| Compound | Symmetry | System | Theory | Remark | Result |
|---|---|---|---|---|---|
| Ru(CH2CCH2)* → Ru* + CH2CCH2* on the Ru(0001) surface | - | - | rev-vdW-DF2 | this method missed its lab check | intrinsic activation energy of the surface step, from the adsorbed reactant 0.27 eV |
| layered hexagonal AlN doped with 8.33 cat% Sc, held flat | - | Al44Sc4N48 SQS supercell, one configuration, coherent with wurtzite (0001) at -3% biaxial strain | r2SCAN+rVV10 | - | effective coordination of Al atoms 3.1; mean bond length around Al 1.753 Å; effective coordination of Sc atoms 3.9; mean bond length around Sc 1.960 Å; effective coordination of N atoms 3.1; mean bond length around N 1.761 Å |
| nitrided SiO2 on Si(110) | - | Si atom (bonded to 1 N at 1.72 Å and 2 Si at 2.29 to 2.32 Å; 1.7 Å from the defect's centre; 1.0 Å into the Si from the interface) at an N dangling bond (backed by two Si) (charge 0; spin moment 1 μB; 0.2 Å into the Si from the interface) in a stack | HSE06 | one small model of the interface; the defect has rebonded away from its first site | Si IAO charge (ground state) 0.36 e |
| cubic InP | F-43m | rhodium-for-indium substitution (RhIn) | HSE06 | - | lower end of the stable charge-state range -1 e |
| amorphous gallium-zinc oxide (1:5 Ga:Zn) | - | Ga atom (bonded to 4 O; 2.97 Å from the defect) at an O vacancy holding one H (charge +1; as H on metal; the missing O was bonded to 4 Zn; nearest metals Zn at 1.7 Å, Zn at 2.1 Å, Zn at 2.7 Å, Zn at 2.7 Å and Ga at 3.2 Å) | HSE06 on r2SCAN geometries | such values missed their lab check; a learned potential made the glass; the sign means little, as η is near 1 | ⁷¹Ga quadrupole coupling constant (C_Q) 18.3 MHz |
| gaseous EtCOOH | - | name: propionic acid | binary-encounter-Bethe (BEB) theory on Hartree-Fock orbitals with an ωB97M-V threshold | not checked against measurements | total ionization cross section at an incident electron energy of 12 eV 0.101 Å²; total ionization cross section at an incident electron energy of 15 eV 0.545 Å²; total ionization cross section at an incident electron energy of 20 eV 2.24 Å²; total ionization cross section at an incident electron energy of 30 eV 5.41 Å²; total ionization cross section at an incident electron energy of 50 eV 8.50 Å²; total ionization cross section at an incident electron energy of 70 eV 9.48 Å² |
| bare Mo(110) | - | reaction AcOH → C2H3O* + O* + H* (in which further bonds part too; AcOH = acetic acid), 1.12 nm² cell, gas at 10 Pa | transition-state theory on r2SCAN+rVV10 | this method missed its lab check on sticking probabilities | log10 of the probability of reaction per gas-surface collision at 250 °C 0.0 |
| gas-phase ion-pair formation e⁻ + MoCl2(OMe) → MoCl(OMe)⁺ + Cl⁻ + e⁻ | - | - | PBE0-D3(BJ)//ωB97X-D3(BJ) | not checked against measurements | thermochemical reaction threshold ΔE(0 K) 8.10 eV |
| gas-phase dissociative ionization e⁻ + GaCl3(SMe2) → GaCl2(SMe2)⁺ + Cl + 2 e⁻ | - | - | PBE0-D3(BJ)//ωB97X-D3(BJ) | not checked against measurements | thermochemical reaction threshold ΔE(0 K) 10.81 eV |
| amorphous multicomponent oxide with In, Ga and Zn cations in a mole ratio of 2:2:1 | - | O atom (of a hydroxyl; neighbours Ga at 2.02 Å (which has 5 O), Zn at 2.07 Å (4 O), In at 2.48 Å (6 O); H at 0.979 Å; 0.98 Å from the defect) at interstitial H (charge +1; as a hydroxyl; nearest metals Ga at 2.5 Å, Zn at 2.6 Å, In at 2.8 Å, In at 2.8 Å and In at 3.0 Å) | LAK ΔSCF on r2SCAN geometries | a learned potential made the glass; without the cell's charged background, about 0.2 eV higher per unit of positive charge | core-electron binding energy shift ΔCEBE of O 1s from the O mean in the defect-free film 1.84 eV |
| gas-phase reaction Rh(EtCp)(CO)2 → Rh(EtCp)(CO) + CO | - | - | rev-vdW-DF2//PBE0-D3(BJ) | not checked against measurements; a ground state's spin is unsure | reaction enthalpy at 298 K 240.0 kJ mol⁻¹ |
| bare Si(100), with buckled dimers (p(2×2)) versus amorphous Si2N2O with 1.7 NH2, 3.4 OH and 3.4 NH per nm² | - | initial uptake of BCl3 with no inhibitor, precursor at 10 Pa | transition-state theory on HSE06-D3(BJ)//r2SCAN+rVV10 (no better than guessing on published processes) | r2SCAN+rVV10 missed its lab check on sticking probabilities; first steps on ideal surfaces, not a film's selectivity; one patch of a glass that a learned potential made; the slab has a lower form; this approach missed its lab check on selectivity; uptake on bare Si may be too high | Δlog₁₀(uptake rate) at 400 °C (bare Si minus Si2N2O) 0.0; Δlog₁₀(uptake rate) at 500 °C (bare Si minus Si2N2O) -0.9 |
| α-Al2O3 | R-3c | C on Al's site next to interstitial H, charge 0, C3 symmetry, local vibrational mode: the 3rd highest of 4 | PBEsol at r2SCAN's lattice | its lab check passed, but had no case like this | mode frequency (harmonic) 997 1/cm |
| Al/Ta co-doped tetragonal ZrO2 (P42/nmc) with 6.25% Al and 6.25% Ta on the cation sites | - | lattice-matched to the polar phase's (001) plane under -2% biaxial strain, own minimum-energy orientation, cation disorder from a single Zr28Al2Ta2O64 SQS | r2SCAN+rVV10 | not checked against measurements; the tetragonal cell is distorted, and is tetragonal only on average | average high-frequency dielectric constant ε∞ 5.03 |
| amorphous multicomponent oxide with In, Ga and Zn cations in a mole ratio of 2:1:2 | - | mean spectrum of 8 random O atoms, quenched structure 4, no defects, broadening of 1 eV, energy axis shifted so the ZnO peak matches experiment | r2SCAN with a full core hole | such values missed their lab check; a learned potential made the glass | X-ray absorption onset E_onset at the O K edge (0.25 Mb criterion) 531.79 eV; E_centroid (O K-edge XAS, 528–548 eV) 538.42 eV; O K-edge NEXAFS peak position (1st of 2) 534.3 eV; E_peak (O K-edge XAS, 2nd of 2 peaks) 537.9 eV |
| gas-phase dissociation SF4Br⁺ (in loosely held pieces) → SF3Br + F⁺ | - | - | ωB97M-V//ωB97X-D3(BJ) | not checked against measurements | 0 K dissociation energy 10.46 eV |
| rutile TiO2 with 2 Al for Ti and 1 O vacancy in 16 formula units | - | lowest arrangement found, (001) film at 0% biaxial strain, space group Fmm2 | r2SCAN+rVV10 | not checked against measurements | calculated Eg 2.31 eV |
| CHCHCH adsorbed on Si-terminated PtSi(011) (axes b < a < c) | - | - | rev-vdW-DF2 | - | total net Bader charge summed over the adsorbate atoms -1.38 e; adsorption-induced work function change at a coverage of one adsorbate per 1.58 nm² -0.29 eV; largest harmonic frequency of the adsorbed species 3080 1/cm |
| substitutional F at the O site in amorphous InGaZnO4 | - | O site originally coordinated by Ga (1.82 Å) and two In (2.10, 2.11 Å), EF at the CBM, referenced to ½F2 and ½O2 | HSE06 (relaxed in HSE06) | a learned potential made the glass; not checked against measurements; one site in one model | ΔEf (charge +1) -1.13 eV |
| Ta(NH2)Br3* dissociation to Ta(NH)Br3* + H* over ε-TaN(10-11) with N termination | - | - | optB88-vdW//rev-vdW-DF2 | this method puts whole depositions too far uphill | reaction energy with each species adsorbed separately -0.92 eV |
| Ni/Si-terminated NiSi(010) surface with an adsorbed NH2 layer (lattice constants b < a < c) | - | surface cell area 1.16 nm² | r2SCAN+rVV10//rev-vdW-DF2 | not checked against measurements; the surface itself rearranges; lies above a mixture of thinner and denser layers in rev-vdW-DF2; may be far too high, as forms that rebuild the surface were set aside | average formation energy per adsorbed species at 13.0 per square nanometre, relative to NH3 and H2 in the gas phase -0.33 eV |
| HfO2 in the P21/c phase with Si/(total cations) = 12.5% and the dopants filling adjacent cation sheets one at a time perpendicular to the polar cell's a axis | - | unstrained Hf28Si4O64 supercell | r2SCAN+rVV10 | not checked against measurements | calculated Eg (counting any defect levels) 4.31 eV |
| NiCl2 + SiH4 → Ni(SiH3)Cl + HCl (silylation, gas phase) | - | - | transition-state theory with Eckart tunneling on CCSD(T)//ωB97X-D3(BJ) | not checked against measurements; a large T1 diagnostic; its basis overbinds saddles with such heavy atoms, so the barrier is probably too low | common logarithm of the high-pressure limiting rate coefficient in cm³ molecule⁻¹ s⁻¹ at 100 °C -28.2; common logarithm of the high-pressure limiting rate coefficient in cm³ molecule⁻¹ s⁻¹ at 200 °C -24.6; common logarithm of the high-pressure limiting rate coefficient in cm³ molecule⁻¹ s⁻¹ at 300 °C -22.2; common logarithm of the high-pressure limiting rate coefficient in cm³ molecule⁻¹ s⁻¹ at 400 °C -20.5 |
| two-atom system of uncharged Os and Pt in free space | - | ΔE = E_pair − ΣE_atom, lowest electronic state identified | scalar-relativistic CCSD(T) | not checked against measurements; lacks spin-orbit coupling, which matters here | interatomic potential at 1.1 Å 190.2 eV; interatomic potential at 1.2 Å 116.0 eV; interatomic potential at 1.3 Å 70.22 eV; interatomic potential at 1.4 Å 41.93 eV; interatomic potential at 1.5 Å 24.44 eV; interatomic potential at 1.6 Å 13.65 eV |